Computed values

According to RPBE//r2SCAN+rVV10, the etch step (*Ge)SiH2(OH) + H2O(g) → *GeH + SiH2(OH)2(g) (H2O breaking the last Si-Ge back bond) on Ge(111), with one H on each top Ge atom (1.25 nm² cell) (remark: not checked against measurements) has an adsorption energy E_ads before reaction (negative = exothermic) of -0.15 eV, an overall reaction energy (isolated reactants to isolated products) of -0.77 eV, a relative energy of the adsorbed product state (separated reactants = 0) of -0.62 eV and a desorption energy E_des of the volatile product of -0.16 eV.